ωB97X-D3(BJ) predicts that gaseous RhCp(vtms)(CO)⁺ (doublet, cation of: carbonyl(cyclopentadienyl)(vinyltrimethylsilane)rhodium) has a Hirshfeld charge of the rhodium atom of 0.42 e, a total Hirshfeld charge of the cyclopentadienyl group of 0.28 e, a Hirshfeld charge on the vinyltrimethylsilane ligand of 0.21 e, a net Hirshfeld charge on coordinated CO of 0.09 e, a Hirshfeld spin population on the Rh atom of 0.58 and a Hirshfeld spin population on the Cp ligand of 0.27.